Computed values

* C10H13NO in P21: r2SCAN+rVV10 shifted to the HSE06 gap onset of direct absorption at 1 per μm 4.93 eV, calculated onset above band gap 0.01 eV, onset of direct absorption at 10 per μm 4.98 eV, direct absorption at 589 nm 0.00 per μm, efficiency of an ideal solar cell 0.5 μm thick by direct absorption 0.0 %
* Ag7Nb(SO4)6 in R-3: r2SCAN shifted to the HSE06 gap onset of direct absorption at 1 per μm 3.09 eV, calculated onset above band gap 0.05 eV, onset of direct absorption at 10 per μm 3.42 eV, direct absorption at 589 nm 0.00 per μm, efficiency of an ideal solar cell 0.5 μm thick by direct absorption 3.5 %
* Cs2CaMnI6 in P-3m1: r2SCAN+U+rVV10 shifted to the HSE06 gap onset of direct absorption at 1 per μm 4.09 eV, calculated onset above band gap 0.31 eV, onset of direct absorption at 10 per μm 4.46 eV, direct absorption at 589 nm 0.00 per μm, efficiency of an ideal solar cell 0.5 μm thick by direct absorption 0.1 %
* K2ZrBr2Cl4 in C2/m, no. 12: r2SCAN+rVV10 shifted to the HSE06 gap onset of direct absorption at 1 per μm 4.52 eV, calculated onset above band gap 0.02 eV, onset of direct absorption at 10 per μm 4.61 eV, direct absorption at 589 nm 0.00 per μm, efficiency of an ideal solar cell 0.5 μm thick by direct absorption 0.0 %
* SrNiReO6 in C2, no. 5: r2SCAN+U shifted to the HSE06 gap onset of direct absorption at 1 per μm 2.80 eV, calculated onset above band gap 0.18 eV, onset of direct absorption at 10 per μm 3.38 eV, direct absorption at 589 nm 0.00 per μm, efficiency of an ideal solar cell 0.5 μm thick by direct absorption 5.1 %
* CaPbMn2F8 in Cmmm, no. 65: r2SCAN+U shifted to the HSE06 gap onset of direct absorption at 1 per μm 5.47 eV, calculated onset above band gap 0.24 eV, onset of direct absorption at 10 per μm 6.25 eV, direct absorption at 589 nm 0.00 per μm, efficiency of an ideal solar cell 0.5 μm thick by direct absorption 0.0 %
* Sn2P2O7 in C2/c, no. 15: r2SCAN+rVV10 shifted to the HSE06 gap onset of direct absorption at 1 per μm 3.39 eV, calculated onset above band gap 0.00 eV, onset of direct absorption at 10 per μm 3.53 eV, direct absorption at 589 nm 0.00 per μm, efficiency of an ideal solar cell 0.5 μm thick by direct absorption 1.8 %
* SnTc(PO4)2 in C2/m: r2SCAN shifted to the HSE06 gap onset of direct absorption at 1 per μm 3.31 eV, calculated onset above band gap 0.24 eV, onset of direct absorption at 10 per μm 3.38 eV, direct absorption at 589 nm 0.00 per μm, efficiency of an ideal solar cell 0.5 μm thick by direct absorption 2.3 %
* CaSeO4 in P6422: r2SCAN shifted to the HSE06 gap onset of direct absorption at 1 per μm 6.69 eV, calculated onset above band gap 0.70 eV, onset of direct absorption at 10 per μm 7.07 eV, direct absorption at 589 nm 0.00 per μm, efficiency of an ideal solar cell 0.5 μm thick by direct absorption 0.0 %
* C5H8ClNO3 in P212121, no. 19: r2SCAN+rVV10 shifted to the HSE06 gap onset of direct absorption at 1 per μm 6.17 eV, calculated onset above band gap 0.13 eV, onset of direct absorption at 10 per μm 6.30 eV, direct absorption at 589 nm 0.00 per μm, efficiency of an ideal solar cell 0.5 μm thick by direct absorption 0.0 %
* Rb2PbP2O7 in C2/c, no. 15: r2SCAN shifted to the HSE06 gap+SOC onset of direct absorption at 1 per μm 5.33 eV, calculated onset above band gap 0.17 eV, onset of direct absorption at 10 per μm 5.39 eV, direct absorption at 589 nm 0.00 per μm, efficiency of an ideal solar cell 0.5 μm thick by direct absorption 0.0 %
* Ra2BiTaO6 in R-3: r2SCAN shifted to the HSE06 gap+SOC onset of direct absorption at 1 per μm 3.07 eV, calculated onset above band gap 0.00 eV, onset of direct absorption at 10 per μm 3.61 eV, direct absorption at 589 nm 0.00 per μm, efficiency of an ideal solar cell 0.5 μm thick by direct absorption 3.6 %